harmonic transition-state theory on rev-vdW-DF2 run on reaction Ru(EtCp)(dmpd)* → Ru(CH3C(CH2)CHC(CH2)CH2)(EtCp)* + H* on Ru(10-15) precovered with 5.9 CO per nm², 1.69 nm² cell, dmpd: 2,4-dimethylpentadienyl (remark: this method missed its lab check on clean surfaces' barriers; may be too fast, as any rise to the separated fragments isn't counted) finished: log10(k_f/s⁻¹) at 200 °C = 5.0, log10(k_f/s⁻¹) at 300 °C = 6.5, log10(k_f/s⁻¹) at 400 °C = 7.5
harmonic transition-state theory on optB88-vdW//rev-vdW-DF2 run on reaction Ir(CH2CHCHCH2)(Cp)* → Ir(CH2CHCHCH2)* + (Cp)* on Ir(111) precovered with 5.6 NH per nm², A = 1.61 nm² (remark: the same calculation in rev-vdW-DF2 missed its lab check on clean surfaces' barriers; the layer rearranges into a lower form than its reference; the layer has a lower arrangement that the search missed; counts from the reactant's rearranged layer; the top may be too high, as its layer is in a higher form than the reactant's; the search may have missed a lower arrangement of the layer; DFT didn't follow the whole path; may be too fast, as any rise to the separated fragments isn't counted) finished: log10(k_f/s⁻¹) at 200 °C = -11.7, log10(k_f/s⁻¹) at 300 °C = -7.5, log10(k_f/s⁻¹) at 400 °C = -4.5
harmonic transition-state theory on r2SCAN+rVV10//rev-vdW-DF2 run on loss of one H atom from adsorbed CH₃OH to the Rh(100) surface, leaving CH₂OH* and H* (remark: the same calculation in rev-vdW-DF2 missed its lab check on barriers) finished: log10(k_f/s⁻¹) at 200 °C = 8.6, log10(k_f/s⁻¹) at 300 °C = 9.1, log10(k_f/s⁻¹) at 400 °C = 9.5, log10 of the site-normalized backward rate constant in s⁻¹ at unit coverages, 300 °C = 5.9, log10 of the reactive sticking coefficient at 300 °C = -0.2